Relaxed structures from a DFT study of AlCpCl2 adsorbed on Al/Ru-terminated RuAl(110)

They can include metastable forms and reference structures, such as a clean host or a free molecule. Learned potentials proposed many of the starting structures, and made any amorphous part.

A slab (Al33C5Cl2H5Ru32), relaxed in rev-vdW-DF2 with the first 32 atoms held:
77
Lattice="10.3674 0 0 -3.4558 9.7744 0 0 0 22.5" pbc="T T F"
Ru 0.864 1.222 6
Al 3.456 1.222 6
Ru 6.048 1.222 6
Al 8.639 1.222 6
Al 0 3.665 6
Ru 2.592 3.665 6
Al 5.184 3.665 6
Ru 7.776 3.665 6
Ru -0.864 6.109 6
Al 1.728 6.109 6
Ru 4.32 6.109 6
Al 6.912 6.109 6
Al -1.728 8.553 6
Ru 0.864 8.553 6
Al 3.456 8.553 6
Ru 6.048 8.553 6
Al 0 0 8.116
Ru 2.592 0 8.116
Al 5.184 0 8.116
Ru 7.776 0 8.116
Ru -0.864 2.444 8.116
Al 1.728 2.444 8.116
Ru 4.32 2.444 8.116
Al 6.912 2.444 8.116
Al -1.728 4.887 8.116
Ru 0.864 4.887 8.116
Al 3.456 4.887 8.116
Ru 6.048 4.887 8.116
Ru -2.592 7.331 8.116
Al 0 7.331 8.116
Ru 2.592 7.331 8.116
Al 5.184 7.331 8.116
Ru 0.864 1.218 10.205
Al 3.449 1.206 10.219
Ru 6.05 1.218 10.214
Al 8.641 1.221 10.184
Al 0.016 3.678 10.215
Ru 2.602 3.66 10.205
Al 5.193 3.658 10.211
Ru 7.78 3.664 10.214
Ru -0.874 6.111 10.208
Ru 4.329 6.1 10.205
Al 6.924 6.121 10.219
Al 3.449 8.532 10.215
Ru 0.86 8.561 10.208
Ru 6.051 8.554 10.205
Al 1.735 6.104 10.286
Al -1.732 8.556 10.296
Al 0.024 7.313 12.216
Ru 7.788 0.038 12.273
Ru 4.321 2.43 12.277
Ru 9.471 2.418 12.273
Al 1.682 2.478 12.294
Al 6.894 2.455 12.349
Al -1.682 4.881 12.338
Al 3.457 4.886 12.281
Ru 6.061 4.89 12.277
Al 5.136 7.362 12.294
Al 1.749 9.732 12.338
Al -3.439 9.762 12.305
Ru 2.624 0.082 12.439
Ru 7.708 7.274 12.439
Ru 0.861 4.882 12.462
Ru 2.594 7.332 12.464
Al -1.156 8.149 14.382
C 1.818 5.125 14.488
C 2.679 6.337 14.488
C 0.452 5.542 14.6
C 1.836 7.49 14.602
H 2.188 4.177 14.884
H 3.696 6.301 14.884
C 0.421 7.029 14.94
Cl 2.61 0.464 15.031
H -0.297 4.887 15.048
Cl 7.341 7.165 15.032
H 2.208 8.411 15.053
H 0.335 7.089 16.052

A slab (Al33C5Cl2H5Ru32), relaxed in rev-vdW-DF2 with the first 32 atoms held:
77
Lattice="10.3674 0 0 -3.4558 9.7744 0 0 0 22.5" pbc="T T F"
Ru 0.864 1.222 6
Al 3.456 1.222 6
Ru 6.048 1.222 6
Al 8.639 1.222 6
Al 0 3.665 6
Ru 2.592 3.665 6
Al 5.184 3.665 6
Ru 7.776 3.665 6
Ru -0.864 6.109 6
Al 1.728 6.109 6
Ru 4.32 6.109 6
Al 6.912 6.109 6
Al -1.728 8.553 6
Ru 0.864 8.553 6
Al 3.456 8.553 6
Ru 6.048 8.553 6
Al 0 0 8.116
Ru 2.592 0 8.116
Al 5.184 0 8.116
Ru 7.776 0 8.116
Ru -0.864 2.444 8.116
Al 1.728 2.444 8.116
Ru 4.32 2.444 8.116
Al 6.912 2.444 8.116
Al -1.728 4.887 8.116
Ru 0.864 4.887 8.116
Al 3.456 4.887 8.116
Ru 6.048 4.887 8.116
Ru -2.592 7.331 8.116
Al 0 7.331 8.116
Ru 2.592 7.331 8.116
Al 5.184 7.331 8.116
Ru 0.862 1.226 10.214
Al 3.463 1.237 10.218
Ru 6.048 1.225 10.205
Al 8.639 1.223 10.184
Al 0.007 3.686 10.217
Ru 2.597 3.657 10.208
Ru 7.772 3.664 10.204
Ru -0.872 6.117 10.204
Ru 4.33 6.107 10.208
Al 6.9 6.098 10.218
Al 3.439 8.539 10.216
Al -1.737 8.559 10.212
Ru 0.854 8.558 10.204
Ru 6.043 8.554 10.214
Al 5.188 3.663 10.296
Al 1.721 6.114 10.286
Al 3.432 4.904 12.218
Ru 2.592 0.017 12.277
Ru 7.809 0.025 12.273
Ru 9.491 2.402 12.273
Al 1.706 2.488 12.339
Al 6.895 2.456 12.304
Al -1.678 4.853 12.293
Al -0.005 7.336 12.28
Al 5.135 7.338 12.337
Ru 7.761 7.325 12.278
Al 1.776 9.739 12.294
Al -3.436 9.76 12.35
Ru 4.289 2.361 12.438
Ru 6.116 4.945 12.438
Ru 0.861 4.889 12.464
Ru 2.591 7.334 12.464
Al 4.619 4.065 14.379
C 0.781 5.87 14.492
C 1.64 7.084 14.493
C 1.625 4.719 14.602
C 3.006 6.669 14.602
C 3.039 5.181 14.939
H -0.237 5.904 14.887
H 1.27 8.032 14.889
Cl 4.312 1.975 15.03
Cl 6.483 5.059 15.031
H 3.757 7.323 15.049
H 1.255 3.795 15.05
H 3.127 5.117 16.051

A slab (Al33C5Cl2H5Ru32), relaxed in rev-vdW-DF2 with the first 32 atoms held:
77
Lattice="10.3674 0 0 -3.4558 9.7744 0 0 0 22.5" pbc="T T F"
Ru 0.864 1.222 6
Al 3.456 1.222 6
Ru 6.048 1.222 6
Al 8.639 1.222 6
Al 0 3.665 6
Ru 2.592 3.665 6
Al 5.184 3.665 6
Ru 7.776 3.665 6
Ru -0.864 6.109 6
Al 1.728 6.109 6
Ru 4.32 6.109 6
Al 6.912 6.109 6
Al -1.728 8.553 6
Ru 0.864 8.553 6
Al 3.456 8.553 6
Ru 6.048 8.553 6
Al 0 0 8.116
Ru 2.592 0 8.116
Al 5.184 0 8.116
Ru 7.776 0 8.116
Ru -0.864 2.444 8.116
Al 1.728 2.444 8.116
Ru 4.32 2.444 8.116
Al 6.912 2.444 8.116
Al -1.728 4.887 8.116
Ru 0.864 4.887 8.116
Al 3.456 4.887 8.116
Ru 6.048 4.887 8.116
Ru -2.592 7.331 8.116
Al 0 7.331 8.116
Ru 2.592 7.331 8.116
Al 5.184 7.331 8.116
Ru 0.85 1.185 10.157
Al 3.461 1.224 10.211
Ru 6.021 1.225 10.224
Al 8.639 1.235 10.22
Ru 2.597 3.687 10.201
Ru 7.769 3.67 10.225
Ru -0.848 6.092 10.218
Al 1.726 6.127 10.206
Ru 4.327 6.105 10.203
Al 6.912 6.093 10.23
Al -1.714 8.534 10.232
Ru 6.052 8.546 10.182
Ru 0.865 8.561 10.215
Al 3.461 8.563 10.223
Al -0.013 3.669 10.269
Al 5.184 3.66 10.31
Al 1.662 2.396 12.068
Ru 2.655 0.001 12.322
Ru 7.832 0.018 12.298
Al 6.918 2.434 12.257
Al -1.679 4.861 12.309
Al 3.48 4.902 12.278
Al -0.022 7.334 12.34
Ru 7.77 7.307 12.288
Ru 2.567 7.352 12.283
Al 5.156 7.354 12.294
Al -3.41 9.713 12.285
Al 5.242 0.021 12.365
Ru -0.798 2.397 12.435
Ru 6.109 4.909 12.449
Ru 0.934 4.929 12.472
Ru 4.174 2.437 12.582
C 2.3 2.096 14.116
C 0.827 2.594 14.091
C 3.153 3.251 14.437
Al 5.518 3.353 14.409
C 0.876 4.031 14.415
C 2.247 4.488 14.36
H 2.462 1.131 14.618
H 0.133 1.925 14.632
H 2.55 5.37 14.93
H 0.106 4.499 15.033
Cl 5.748 5.505 14.967
H 3.616 3.182 15.448
Cl 6.198 2.232 16.095
